{"compound": "elementary step CH₃NC(CH₃)O* + * → CH₃CNCH₃* + O* on Cu(111)", "method": "rev-vdW-DF2", "C-O distance in the transition state (breaking bond) [Å]": 1.91, "magnitude of the transition state's imaginary frequency (rigid slab) [cm-1]": 360, "net Bader charge on the adsorbate in the transition state [e]": -0.93, "zero-point correction to the forward barrier [eV]": -0.08}
{"compound": "HCOOH(a) → HCO(a) + OH(a) on oxygen-precovered molybdenum (110) at 6.2 O nm⁻²", "system": "slab area 1.12 × 10⁻¹⁴ cm² per cell", "method": "rev-vdW-DF2", "remark": "the layer rearranges into a higher form than its reference, and a lower one may exist", "C-O distance in the transition state (breaking bond) [Å]": 1.90, "magnitude of the transition state's imaginary frequency (rigid slab) [cm-1]": 390, "net Bader charge on the adsorbate in the transition state [e]": -1.13, "zero-point correction to the forward barrier [eV]": -0.07}
{"compound": "dissociation of adsorbed HCHO into adsorbed CH₂ and O on CH₃-precovered Ru(0001) (5.9 CH₃ per nm²)", "system": "slab area 1.02 × 10⁻¹⁴ cm² per cell", "method": "rev-vdW-DF2", "C-O distance in the transition state (breaking bond) [Å]": 2.02, "magnitude of the transition state's imaginary frequency (rigid slab) [cm-1]": 446, "net Bader charge on the adsorbate in the transition state [e]": -0.90, "zero-point correction to the forward barrier [eV]": -0.09}